With HSE06 hybrid DFT, we obtain for Ruddlesden–Popper Sn2Sr3O7 [Cmc21, no. 36] (carriers: electrons) an electron mass in HSE06, in the lightest direction of 0.34 mₑ, an electron mass in HSE06, in the heaviest direction of 0.54 mₑ, an assured density-of-states mass of the electrons in HSE06 of 0.40 mₑ, a complexity factor of the electrons in HSE06 of 1, an assured complexity factor of the electrons in HSE06 of 1 and a least vertical distance from the electrons' band to the next, near its edge, in HSE06 of 1.8 eV.
With HSE06 hybrid DFT, we obtain for Ga2Si3O9 [P-1] (carriers: electrons) an electron mass in HSE06, in the lightest direction of 0.38 mₑ, an electron mass in HSE06, in the heaviest direction of 0.42 mₑ, an assured density-of-states mass of the electrons in HSE06 of 0.39 mₑ, a complexity factor of the electrons in HSE06 of 1, an assured complexity factor of the electrons in HSE06 of 1 and a least vertical distance from the electrons' band to the next, near its edge, in HSE06 of 1.93 eV.
Calculations on MnFeSnSb2P6O24 [R3, no. 146] (carriers: electrons) with HSE06 hybrid DFT (remark: without spin-orbit coupling) yield an electron mass in HSE06, in the lightest direction of 0.59 mₑ, an electron mass in HSE06, in the heaviest direction of 0.66 mₑ, an assured density-of-states mass of the electrons in HSE06 of 0.45 mₑ, a complexity factor of the electrons in HSE06 of 0.6, an assured complexity factor of the electrons in HSE06 of 0.6 and a least vertical distance from the electrons' band to the next, near its edge, in HSE06 of 0.87 eV.